InAl3As4 [P-43m], Cr at the Al position (CrAl), chemically ordered alloy by DFT-r2SCAN → nearest-neighbour Cr–As distance, charge state +1 2.43 angstrom, chromium displacement from the lattice site in the +1 charge state 0.01 angstrom, nearest-neighbour Cr–As distance, charge state 0 2.48 angstrom, chromium displacement from the lattice site in the 0 charge state 0.03 angstrom, nearest-neighbour Cr–As distance, charge state -1 2.51 angstrom, chromium displacement from the lattice site in the -1 charge state 0.01 angstrom